crystal  symmetry  system  theory  remark  result
Mg3HgSe4  Pmn21  Se vacancy, site 2a at 0 0.18 0.37  DD-RSH-CAM  further charges may be stable  (+2/0) transition level above the valence band 1.97 eV; (+2/0) transition level below the conduction band 1.32 eV
hafnium silicate  -  S–vacancy pair moving on the O sublattice, zircon-type, neutral  CCSD(T) embedded in RPA+  At the highest saddle the closed shell isn't the lowest electronic state; this method missed its lab check  E_mig for diffusion in three dimensions 4.31 eV
Ba3Si2As4  C2/c, no. 15  (001) slab, top layer Si, then As  r²SCAN+rVV10  -  surface energy σ 0.49 J/m^2
Ba2IrO4  I4/mmm, no. 139  (101) slab, top layer half a layer of O, then Ba  DFT-r2SCAN  -  electron work function 2.41 eV
κ-Zr9Mo4B  -  (0001) slab, top layer Mo, then 3 Zr  DFT-r2SCAN  -  electron work function 3.47 eV
gallium nitride  P63mc, no. 186  diffusion of interstitial Hf, wurtzite, +2 charge state  DFT-HSE06  In r2SCAN a form with the displaced host atom further from the guest, or the host further rearranged, lies up to 0.1 eV below the lowest compact form  energy barrier for migration within the (0 0 1) plane 1.96 eV
Sr3Sc2O6  I4/mmm  Sr vacancy, site 4e at 0 0 0.18  r²SCAN with HSE06 band edges  further charges may be stable  number of unpaired spins in charge state -1 1; number of unpaired spins in charge state -2 0.00
Ag2PtF6  R-3, no. 148  (10-11) slab, top layer F, then Ag, from the bulk band edges  r²SCAN+rVV10  -  electron affinity (EA) 4.43 eV
SmBO3  P-1  interstitial O  DD-RSH-CAM  further charges may be stable; 4f levels left out  (0/−1) acceptor level above the valence band 3.64 eV; (0/−1) acceptor level below the conduction band 5.17 eV; (−1/−2) double acceptor level above the valence band 3.66 eV; (−1/−2) double acceptor level below the conduction band 5.15 eV
AgGaTe0.2S1.8  I-42d  random alloy  r²SCAN+rVV10  -  cell volume per atom 22.0 Å^3/atom
BaMnFeF7  P21/c  (011) surface, ending in F over F, half a plane of F and BaFeF  r²SCAN+U  -  surface energy σ 0.57 J/m^2
SnB4O7  Pmn21  Sb on Sn's site  r²SCAN with HSE06 band edges  further charges may be stable  emission FWHM at room temperature for hole capture in charge state 0 0.74 eV
SrTa2O6  Pnma  (010) surface, ending in half a plane of SrO2 over O, from the bulk band edges  DFT-HSE06  -  IP 7.32 eV
InPS4  I-4  (001) surface, ending in half a plane of In over 2 S, from the bulk band edges  DFT-r2SCAN  -  electron affinity (EA) 3.96 eV
Sr2RhTaO6  I4/m, no. 87  La substituting for Sr (La_Sr), in the growth that favours it most  r²SCAN with HSE06 band edges  further charges may be stable  defect formation enthalpy with the Fermi energy at midgap 0.31 eV
MgGa2SiAs4  I-42m  V on Mg's site, in the growth that favours it most  r²SCAN with HSE06 band edges  further charges may be stable  formation energy (charge +2, Fermi level at VBM) 0.90 eV; formation energy (charge +1, Fermi level at VBM) 0.44 eV; formation energy (charge 0, Fermi level at VBM) 1.31 eV; formation energy (charge -1, Fermi level at VBM) 3.13 eV; formation energy (charge -2, Fermi level at VBM) 5.36 eV
BaCuF4  Cmc21, no. 36  (110) slab, top layer F, then Ba  DFT-r2SCAN  -  ESS − EV (filled surface states) 0.33 eV; scalar surface stress ½ Tr f (positive if tensile) -1.0 N/m
InGaZnO4  P2/m  Sn on In's site next to interstitial F, an ordered alloy  DFT-HSE06  Sn_In–F_i(+2) can rearrange into a lower defect; Sn_In–F_i(+1) is lower with its parts further apart; the host may rearrange around Sn_In–F_i(+1); Sn_In–F_i can rearrange into a lower defect  (+2/+1) double donor level above the valence band 0.05 eV; (+2/+1) double donor level below the conduction band 2.93 eV
Y0.767Zr0.233Si  Cmcm, no. 63  random solid solution  DFT-r2SCAN  -  cell volume per atom 20.7 Å^3/atom
PdZrF6  R-3, no. 148  (0001) slab, top layer half a layer of Pd, then 3 F, from the bulk band edges  DFT-HSE06  -  IP 9.38 eV
Ti2GeN  P63/mmc  (10-10) surface, ending in Ge (out of Ti2Ge) over 2 Ti (out of Ti2Ge) and 2 N  DFT-r2SCAN  -  Δz of surface Ge (positive away from the slab center) -0.05 Å
botallackite (copper oxychloride)  -  (001) slab, top layer Cl, then H  r²SCAN+rVV10  -  Δz of surface Cl (positive away from the slab center) -0.11 Å
Y3NiIr2In3  P-62m, no. 189  Al in dilute solid solution  DFT-r2SCAN  it replaces In; with a chemical potential of -0.73 eV for the replaced atom  E_sol relative to the pure solute element -0.95 eV
Zr2Ni2In  P4/mbm, no. 127  (110) slab, top layer 2 In, then Zr  DFT-r2SCAN  -  electron work function 4.49 eV
Mn3Cr2Te8  P-3m1  (10-10) surface, ending in 2 Te over MnCr2  r²SCAN+rVV10  -  electron work function 5.18 eV
RbOH·H2O  Cmc21  Ca on Rb's site, in the growth that favours it most  r²SCAN with HSE06 band edges  -  formation energy (charge +1, Fermi level at VBM) -2.19 eV; formation energy (charge 0, Fermi level at VBM) 3.80 eV; formation energy (charge -1, Fermi level at VBM) 10.17 eV
Na4MgTeO6  C2, no. 5  N substituting for O (N_O), site 4c at 0.2 0.65 0.71, in the growth that favours it most  r²SCAN with HSE06 band edges  -  defect formation enthalpy with the Fermi energy at midgap 3.65 eV
La3ZnO  Imma, no. 74  (110) slab, top layer half a layer of O, then La  r²SCAN+rVV10  -  electron work function 3.17 eV
BaGe2P2  P42mc, no. 105  Si substituting for P (Si_P), in the growth that favours it most  r²SCAN with HSE06 band edges  -  defect formation enthalpy with the Fermi energy at midgap 1.80 eV
aluminum nitride  P63mc, no. 186  diffusion of interstitial W, wurtzite, +2 charge state, unpaired electrons: 2  DFT-HSE06  -  energy barrier for migration within the (0 0 1) plane 2.04 eV
Al2Te5  C2/m  Br on Te's site, site 4i at 0.41 0 0.12  r²SCAN+rVV10 with HSE06 band edges  further charges may be stable  (+1/−1) transition level above the valence band 1.03 eV; (+1/−1) transition level below the conduction band 0.40 eV
Mo5As4  I4/m, no. 87  (100) slab, top layer As, then Mo  DFT-r2SCAN  -  scalar surface stress ½ Tr f (positive if tensile) 0.2 N/m